With PBEsol, we obtain for Cu substituting for Mg (4-fold site) in Mg3Nb6O11 (P-3m1) (1 in 6) (remark: doubtful) a net magnetic moment of the simulation cell (spin only) of 0.350 μ_B and a largest single-site spin moment (m_max) of 0.063 μ_B. With PBEsol, we obtain for a neutral Co-on-Si antisite (site 2 of 3) in Ca2CoPt3Si4 (P-4m2) (30-atom cell) (remark: doubtful) a net magnetic moment of the simulation cell (spin only) of 2.576 μ_B.